[r2SCAN] silicon dangling bond back-bonded to three oxygen atoms near the interface of SiO₂ with Si₀.₇₅Ge₀.₂₅(110) coherently strained to Si, 4.3 Å into the amorphous SiO2 from interface 2, total charge 0, reaction: Si• + H2O → Si-OH + H (remark: one path at one site in one model; an end point may not be fully relaxed; only H's modes are counted, with one too many at the saddle; not checked against measurements): ΔZPE of the forward barrier for H = 0.005 eV, ZPE(TS) − ZPE(initial state), D isotope = 0.004 eV, zero-point contribution to the barrier of the back reaction with hydrogen = 0.259 eV, zero-point vibrational energy correction to the reverse activation barrier, deuterium isotope = 0.183 eV, ZPE(final state) − ZPE(initial state), H isotope = -0.254 eV, zero-point energy contribution to ΔE of reaction, with deuterium = -0.180 eV
[r2SCAN] amorphous indium-gallium oxide (1:5 In:Ga), O atom (bonded to 1 In and 2 Ga; 2.64 Å from the defect) at an O vacancy holding one H (charge -1; as H on metal; the missing O was bonded to 3 Ga; nearest metals Ga at 2.1 Å, Ga at 2.2 Å, Ga at 2.3 Å, Ga at 3.1 Å and Ga at 3.7 Å) (remark: not checked against measurements; a learned potential made the glass; metals trap two of the electrons, and in HSE06 such forms are almost never as stable as charge +1; includes a lasting rearrangement of the glass; without the cell's charged background, about 0.2 eV higher per unit of positive charge; with the core hole its sign may differ): initial-state O 1s core-level binding energy shift relative to the O average in the defect-free film = 0.03 eV, O 1s BE shift (initial state only, same atom, defective minus pristine) = 0.05 eV
[PBEsol on r²SCAN geometries] iridium (space group #225), Co in solid solution (remark: the same calculation in r2SCAN missed its lab check on differences between solutes): equilibrium vacancy-mechanism diffusion activation energy Q, measured from its lowest-energy site = 4.37 eV
[DD-RSH-CAM] B-Ta2O5 (space group C2/c), Pt on Ta's site (remark: spin-orbit coupling matters here, and is left out; less sure for a partly filled d or f shell): ε(0/−) − E_v = 2.25 eV, E_c − ε(0/−) = 3.40 eV, ε(−/2−) − E_v = 4.04 eV, E_c − ε(−/2−) = 1.62 eV, ε(2−/3−) − E_v = 4.33 eV, E_c − ε(2−/3−) = 1.32 eV
[B3LYP-D4/C-PCM] the first transition state in the aqueous cleavage of the Si-O bond of Si(OH)3-OZr(OH)3 (a cluster model of a silicate of Zr) by HF, 3 further explicit waters, etchant at 1 mol/L, associative path; at this point: Si-F forms and H transfer: Si-O bond distance (bond to the leaving group) = 1.696 angstrom, abs(ν_imag) = 183 cm⁻¹, bond-forming Si–F distance = 2.259 angstrom, ∠(incoming group···central atom–leaving group) = 78 °
[scalar-relativistic LDA] isolated system of one neutral bromine atom and one neutral technetium atom, lowest potential curve found, separated-atom asymptote set to zero (remark: not checked against measurements): interaction energy ΔE_int at 2.2 Å = -4.131 eV
[ωB97M-V//ωB97X-D3(BJ)] the gas-phase dissociative electron attachment e⁻ + SOCl → SO + Cl⁻ (remark: not checked against measurements): 0 K thermochemical limit for the reaction = -1.21 eV
[r²SCAN+rVV10 on r²SCAN geometries] copper (space group #225), brittle cleavage along a (111) sheet of Au solutes occupying Cu lattice sites, 4.52 Au atoms/nm² (1 per 4 primitive surface cells), charge-neutral supercell, cleaved between atomic layers 2.06 Å apart (remark: not checked against measurements): change in unrelaxed cleavage energy per Au atom with respect to the pristine crystal = -0.53 eV, maximum traction under rigid separation (estimated at the r2SCAN peak-traction opening) = 21.5 GPa, relative shift of the maximum traction from the pure-crystal value, estimated at the opening of maximum traction in r2SCAN = -10.6 %